Simulation summary

formula & space group & case & method & remark & result \\
\hline
MgSnFeF6 & C2 & (100) surface, 10.5 Å film & DFT-r2SCAN & - & calculated E_gap 1.40 eV \\
Ga2In3PSb4 & R3m, #160 & - & DFT-PBEsol & - & DOS near EF (about ±0.2 eV) 0.093 states/eV per atom; isotropic shear modulus μ (Hill approximation) 22.41 GPa; Young's modulus E in the Hill approximation 58.11 GPa; elastic constant C11 76.87 GPa; elastic constant C12 32.99 GPa; elastic constant C13 28.89 GPa \\
NbSnTiS6 & Cm, #8 & bismuth-on-tin substitution, Bi doping level: 25% & r2SCAN+D3(BJ)+SOC & - & DOS near EF (about ±0.4 eV) 0.303 states/eV per atom \\
Pd3PtTe8 & P-3m1, #164 & (10-10)-oriented surface, 10.5 Å thin film & DFT-PBEsol & - & E_vac − EF 4.85 eV \\
NbMoN & P3m1 & - & DFT-PBEsol & - & DOS near EF (about ±0.2 eV) 0.624 states/eV per atom; mean Fermi speed 5.488 10⁵ m/s; isotropic shear modulus μ (Hill approximation) 97.68 GPa; Young's modulus E in the Hill approximation 259.8 GPa; elastic constant C11 378.6 GPa; elastic constant C12 117.9 GPa \\
AgCsCl2 & P4/nmm, #129 & (100)-oriented surface, 7.4 Å thin film & DFT-HSE06 & - & ionization energy 6.18 eV \\
CoAuNa2O4 & Amm2, #38 & (010)-oriented surface, 7.2 Å thin film & DFT-PBEsol & not the ground state & E_vac − EF 3.92 eV \\
TbBa2SbO6 & Fm-3m, #225 & - & HSEsol & - & largest local magnetic moment (spin contribution) 5.881 μ_B \\
WPt2 & Immm & (010) surface, 5.9 Å film & DFT (LDA) & - & E_vac − EF 5.37 eV \\
Sn3TaS2Se6 & P3m1, #156 & - & HSE06+D3(BJ) & - & DOS near EF (about ±0.4 eV) 0.172 states/eV per atom \\
Pb3MgS3Se & Cm, #8 & - & DFT-PBEsol & - & lowest Γ-point phonon frequency excluding acoustic modes (imaginary reported as negative) 47.20 cm^-1 \\
Ni4Ru8V3Ti & I4/mmm, #139 & - & vdW-DF2 & doubtful: it includes the strain energy of another functional's geometry & heat of formation -0.12 eV/atom \\
TaZnAl2 & P4/mmm & neutral Ta-on-Al antisite, 32-atom cell, from the pure elements & MACE-MPA-0 (machine-learned potential) & - & formation energy 0.35 eV \\
NaInSeTe & Cc & - & DFT-PBEsol & - & lattice parameter a 9.892 Å; b-axis length 9.924 Å; length of lattice vector c 7.181 Å \\
Co12Y2P7 & P-6, #174 & sulfur-on-phosphorus substitution (site 1 of 3), 1/14 substitution & DFT (LDA) & doubtful: the cells may differ in a second way, such as a distortion that only some of them made, so their differences needn't come from the stated change & DOS near EF (about ±0.4 eV) 0.790 states/eV per atom; degree of spin polarisation around EF -6.68 %; net μ_spin per cell 8.351 μ_B; largest local magnetic moment (spin contribution) 0.621 μ_B \\
NiSr2Si3 & Pmm2, #25 & neutral silicon vacancy defect (next to 2 Ni and 1 Si), 24-atom host supercell, chemical potentials taken from the elemental phases & MS1 & doubtful: it includes the strain energy of another functional's geometry & formation energy 2.10 eV \\
Zn2Cd4Se5Te & Cm, #8 & neutral zinc vacancy defect (next to 2 Se and 2 Te), 36-atom host supercell, chemical potentials taken from the elemental phases & r2SCAN+D4 & doubtful: it includes the strain energy of another functional's geometry & formation energy 3.32 eV \\
Zr2Ti5HfO2 & I4/mmm, #139 & - & DFT-r2SCAN & - & heat of formation -1.14 eV/atom \\
Zn2HgSe3 & Cc, #9 & (010)-oriented surface, 12.3 Å thin film & PET-OMat-S (machine-learned potential) & - & surface energy per unit area 0.21 J m⁻² \\
LiAlP2S6 & C2/c & sheet, 2 layers & mBEEF & - & EA 3.56 eV \\
H2MnOCl2 & Pnma, #62 & phosphorus-on-oxygen substitution, P doping level: 12.5% & DFT-r2SCAN & doubtful: the result may have an error that comes from the set-up or the analysis & largest local magnetic moment (spin contribution) 4.372 μ_B \\
Pt8Ge & I4/mmm & (001) surface, 7.9 Å film & SCAN+rVV10 & - & DOS near EF (about ±0.2 eV) 0.904 states/eV per atom \\
Ba2GaAl & R3m & neutral Ga-on-Al antisite, 28-atom cell & DFT-r2SCAN & - & mean radial displacement of the defect's first coordination shell (positive outward) -0.002 Å; max. displacement of host atoms 0.035 Å \\
Cs2NbSeCl5 & I4mm & - & DFT-PBEsol & - & electron effective mass m* 1.96 m_0 \\
rock-salt tin arsenide & - & neutral arsenic vacancy defect, periodic cell with 32 atoms & DFT-PBEsol & - & DOS near EF (about ±0.4 eV) 0.418 states/eV per atom \\
Sr2Pd6CuAg3 & P-6m2 & - & MACE-MPA-0 (machine-learned potential) & - & V/N 19.8 A^3/atom \\
Ba2CN2I2 & C2/m, #12 & neutral barium vacancy defect, 28-atom host supercell, chemical potentials taken from the elemental phases & DFT-PBEsol & - & formation energy 7.03 eV \\
Mg4In5Ga & P4/mmm & - & DFT-r2SCAN & - & DOS near EF (about ±0.4 eV) 0.356 states/eV per atom \\
CoWTi2 & P4/mmm, #123 & neutral cobalt vacancy defect, 32-atom host supercell, chemical potentials taken from the elemental phases & MACE-MPA-0 (machine-learned potential) & - & formation energy 2.06 eV \\
Au8Pd4Ca & C2/m, #12 & - & TM & - & DOS near EF (about ±0.4 eV) 0.402 states/eV per atom \\
tantalum arsenide (TaAs) & P6_3/mmc, #194 & (10-10)-oriented surface, 14.4 Å thin film & DFT-HSE06 & - & E_vac − EF 4.44 eV \\
Y4AsP2Se & P2/m, #10 & tellurium-on-selenium substitution, 1/4 substitution & DFT-r2SCAN & - & DOS near EF (about ±0.4 eV) 0.228 states/eV per atom \\